{"compound": "Cd5MgCs4Te8", "space_group": "I222", "method": "r2SCAN+rVV10", "net magnetic moment [μB/atom]": 0.00}
{"compound": "LaCu16Zn8Ge7S31Cl", "space_group": "Cm", "method": "B3LYP", "computed band gap [eV]": 1.66}
{"compound": "Ag2Pt6LuNaB2", "space_group": "P6/mmm", "system": "(0001) face, sites: 1", "method": "RPA, on RPBE's structures", "adsorption energy of S in the RPA [eV]": -1.01}
{"compound": "Al2SbSe", "space_group": "R3m", "method": "r2SCAN+D4", "net magnetic moment [μB/atom]": 0.00}
{"compound": "Ti16CuBiPb6O40", "space_group": "P1", "system": "(110) face", "method": "r2SCAN meta-GGA", "surface energy [J/m2]": 0.57}
{"compound": "Re3Mo2O2N8H5", "space_group": "Cm", "method": "r2SCAN+rVV10", "volume [Å³/atom]": 9.1}
{"compound": "ZrLuN2", "space_group": "Pmma", "method": "r2SCAN meta-GGA", "volume [Å³/atom]": 12.6}
{"compound": "GaIn2N3", "space_group": "Cmc2_1", "system": "carriers: electrons", "method": "PBEsol, with the gap widened to HSE06's", "electronic permittivity with the gap widened to HSE06's": 6.5, "static permittivity with the gap widened to HSE06's": 11.9}
{"compound": "Ti5CN4", "space_group": "I4/m", "method": "r2SCAN meta-GGA", "volume [Å³/atom]": 9.6}
{"compound": "Nb20TaSc2S40", "space_group": "P-1", "method": "r2SCAN meta-GGA", "density [g/cm³]": 4.60, "cohesive energy [eV/atom]": 5.53, "states at Fermi level [per eV per atom]": 0.393}
{"compound": "germanium dibromide", "space_group": "Pnma", "method": "DD-r2SCANH with spin-orbit coupling", "computed band gap [eV]": 2.49}
{"compound": "Ga9Ta6Ti24CsC18O6", "space_group": "P-62m", "method": "r2SCAN meta-GGA", "net magnetic moment [μB/atom]": 0.00}